{"formula": "Zr-doped wurtzite GaN with Zr on 6.25% of cation sites and charge-compensating vacancies on 2.08% of cation sites", "case": "stress-free, one quasi-random Ga44Zr3N48 cell", "xc": "DFT (LDA)", "remark": "not checked against measurements", "basal-plane static dielectric constant at fixed strain": 10.42, "static dielectric tensor component ε33 at fixed strain": 11.81}
{"formula": "amorphous In-Ga-Zn oxide (In:Ga:Zn = 3:1:1)", "case": "Zn atom (bonded to 4 O at 1.95 to 2.07 Å), defect-free, quenched sample 3", "xc": "LAK on r²SCAN geometries", "remark": "such values missed their lab check; a learned potential made the glass", "zinc-67 quadrupolar coupling C_Q [MHz]": 17.3}
{"formula": "InGaZnO4 (amorphous)", "case": "Zn atom (neighbours O at 1.86, 1.91, 1.99 and 2.11 Å; nearest metal In at 2.97 Å; 2.72 Å from the defect) at interstitial H (charge 0; as H on metal; nearest metals Zn at 1.7 Å, Zn at 2.7 Å, Zn at 2.8 Å, Ga at 2.9 Å and Zn at 3.0 Å)", "xc": "HSE06 on r²SCAN geometries", "remark": "a learned potential made the glass; this form is never the stable one in HSE06", "Ns↑ − Ns↓ in the atom's PAW sphere [electrons]": -0.002, "p-electron spin moment of the atom within its PAW sphere [electrons]": -0.002, "d-orbital spin population in the atom's PAW sphere [electrons]": 0.001}
{"formula": "Si–Cl bond scission in SiCl3-Cl by F⁻(aq)", "case": "3 further explicit waters, etchant at 1 mol/L, associative path", "xc": "PBE0-D3(BJ)/SMD//B3LYP-D4", "remark": "this method missed its lab check; the change with temperature is unreliable; rough, as its top isn't a saddle", "decadic logarithm of the Eyring–Polanyi rate per bond in s⁻¹ at 80 °C with etchant at 1 mol dm⁻³": 4.6}
{"formula": "CH3NH2(ads) → CH2NH2(ads) + H(ads) on Si-terminated NbSi2(10-12)", "xc": "optB88-vdW//rev-vdW-DF2", "remark": "not checked against measurements; the surface itself rearranges", "ΔE_rxn (species adsorbed separately) [eV]": -0.28}
{"formula": "gas-phase reaction Hf(N(CH3)2)3Cp + SiH3OH → Hf(N(CH3)2)2(OSiH3)Cp + HN(CH3)2", "case": "second reactant: a molecular model of a lone silanol, in its smallest model; surface modeled: silica", "xc": "ωB97M-V//ωB97X-D3(BJ)", "remark": "not checked against measurements", "activation enthalpy at 298 K relative to the separated reactants on the singlet surface [kJ/mol]": -31.3}
{"formula": "orthorhombic Pca2_1 HfO2 with Y and Si on 6.25% and 3.12% of the cation sites and compensating V_O on 1.56% of the O sites", "case": "stress-free, one quasi-random Hf29Y2SiO63 cell, single domain, axis 1 the long one and 3 along the polarization as counted from fluorite", "xc": "DFT-r2SCAN", "remark": "not checked against measurements", "elastic stiffness constant C11 [GPa]": 340, "elastic stiffness constant C22 [GPa]": 379, "elastic stiffness constant C33 [GPa]": 390, "elastic stiffness constant C23 [GPa]": 127, "elastic stiffness constant C13 [GPa]": 110, "elastic stiffness constant C12 [GPa]": 130}
{"formula": "gaseous WOBr4", "xc": "PBE0-D3(BJ)", "permanent dipole moment [D]": 0.70, "HOMO energy [eV]": -8.02, "calculated H-L gap [eV]": 3.07, "zero-point energy [kJ/mol]": 18.1, "Sm° (T = 298 K) [J/(mol K)]": 426}
{"formula": "gaseous GeH2Br", "case": "name: bromogermyl radical", "xc": "PBE0-D3(BJ)//ωB97X-D3(BJ)", "remark": "not checked against measurements", "VIE [eV]": 8.79, "adiabatic IP [eV]": 7.90, "EA (vertical) [eV]": 1.54, "EA (adiabatic) [eV]": 2.33, "vertical photodetachment energy of the anion [eV]": 2.90}
{"formula": "N2H3 + H channel of gas-phase N2H4 dissociation", "case": "parent molecule: hydrazine", "xc": "ωB97M-V//ωB97X-D3(BJ)", "remark": "not checked against measurements", "bond cleavage energy at 0 K [eV]": 3.42}
{"formula": "Ge(110) surface covered with adsorbed hydrogen", "case": "reaction H* + H* → H2(g) (recombinative desorption) at two bonded surface atoms (Ge-H and Ge-H), 1.36 nm² cell", "xc": "HSE06-D3(BJ)//r²SCAN+rVV10 with a CCSD(T) cluster correction", "remark": "r2SCAN+rVV10 missed its lab check on barriers", "activation energy barrier (Ea) [eV]": 2.70, "reverse activation energy from the adsorbed products [eV]": 1.32}
{"formula": "2-cation-layer brookite TiO2(010) slab in vacuum", "case": "indexed on a 9.2 × 5.4 × 5.1 Å cell, bare", "xc": "r²SCAN+rVV10", "remark": "not checked against measurements; the film left that phase as it relaxed, and what it became depends on the search; the k-mesh can miss a band edge", "ionisation potential averaged over the two faces [eV]": 8.59, "E_vac − E_CBM averaged over both faces [eV]": 4.70, "calculated band-gap energy (counting any surface states) [eV]": 3.9}